- TiCr2AlC2 (space group P63/mmc), -2% uniaxial strain along [0001]: HISS total magnetic moment per atom 0.8 μB/atom
- Fe4Co3Ni (space group Pmmm): DFT (PBEsol) total magnetic moment per atom 2.1 μB/atom
- Ti2ZrMoSe8 (space group C2/m), +3% biaxial strain in the (100) plane: hybrid DFT (HSE06) total magnetic moment per atom 0.2 μB/atom
- NiCo6Ge (space group P-6m2), +1.5% biaxial strain in the (0001) plane: DFT-LDA total magnetic moment per atom 1.1 μB/atom
- B2 NiMn, -0.5% biaxial strain in the (001) plane: DFT-LDA total magnetic moment per atom 2.1 μB/atom
- Fe2Co2Cu5Au3 (space group Cm): hybrid DFT (HSE06) total magnetic moment per atom 0.9 μB/atom
- Ba2MnSe4 (space group Fmmm): hybrid DFT (HSE06) (remark: not the ground state) total magnetic moment per atom 0.0 μB/atom
- Cu3Au-type Ni3In, +5.4% shear strain between [110] and [001]: TPSS total magnetic moment per atom 0.2 μB/atom
- W3VS3Se5 (space group P3m1): r2SCAN+D3(BJ) total magnetic moment per atom 0.1 μB/atom
- Sc2MnRh3 (space group Cmmm): DFT (r2SCAN) total magnetic moment per atom 0.7 μB/atom
- Ca2CoPt3 (space group R-3m): revTPSS (remark: not the ground state) total magnetic moment per atom 0.3 μB/atom
- C10H8Cl2CuI2N2 (space group P-1): optB88-vdW total magnetic moment per atom 0.0 μB/atom
- Co3Cu2In (space group C2/m): TM total magnetic moment per atom 0.8 μB/atom
- Co2Pd2Pt (space group I4mm), on the lattice of Co2Pd2Ni: hybrid DFT (HSE06) total magnetic moment per atom 1.0 μB/atom
- Fe2MnPd (space group Fm-3m), at 20 GPa: DFT (r2SCAN) total magnetic moment per atom 2.4 μB/atom
- Cd5NiO6 (space group P31m): DFT (PBEsol) total magnetic moment per atom 0.2 μB/atom
- MoF3 (space group Pm-3m): hybrid DFT (HSE06) total magnetic moment per atom 0.8 μB/atom
- TiFe3Al2 (space group P4/mmm): r2SCAN-L total magnetic moment per atom 0.2 μB/atom
- Fe5Al3 (space group Cmmm), +1.5% uniaxial strain along [001]: DFT (r2SCAN) (remark: doubtful: it relaxed to a cell whose proportions differ from the given one's by over 8%) total magnetic moment per atom 1.5 μB/atom
- TiVO4 (space group Pmc21), on the lattice of NbVO4: HSEsol total magnetic moment per atom 0.2 μB/atom
- Mn2IrCo2PdGa2 (space group P-4m2), at 2 GPa: LAK total magnetic moment per atom 1.2 μB/atom
- Ta3NbFe4Co4Ga4 (space group P-43m): DFT (PBEsol) total magnetic moment per atom 0.3 μB/atom
- MnPt3 (space group P4/mmm): DFT (PBEsol) total magnetic moment per atom 0.0 μB/atom; vs expt.: MnPt3 (Cu3Au type, Pm-3m): saturation moment per atom = 1.01 μB (0 K, ordered state)
- Ba3FeTa2O9 (space group P-3m1): DFT (r2SCAN) total magnetic moment per atom 0.3 μB/atom
- CoNi2Ga (space group P4/mmm), -3% biaxial strain in the (001) plane: r2SCAN+SOC total magnetic moment per atom 0.5 μB/atom
- MnZn7 (space group R-3m): DFT-LDA total magnetic moment per atom 0.0 μB/atom
- β-MnO2: hybrid DFT (HSE06) total magnetic moment per atom 0.0 μB/atom
- VInSbF6 (space group P3), spins parallel: r2SCAN+rVV10 total magnetic moment per atom 0.3 μB/atom
- Na2MoF6 (space group P-31m), -0.75% biaxial strain in the (10-10) plane: hybrid DFT (HSE06) total magnetic moment per atom 0.2 μB/atom
- VSTe (space group P2/m): hybrid DFT (HSE06) total magnetic moment per atom 0.3 μB/atom
- UFeAl (space group P-62m): DFT-LDA total magnetic moment per atom 0.0 μB/atom
- PdNi2 (space group P-3m1), +0.75% biaxial strain in the (0001) plane: DFT (PBEsol) total magnetic moment per atom 0.6 μB/atom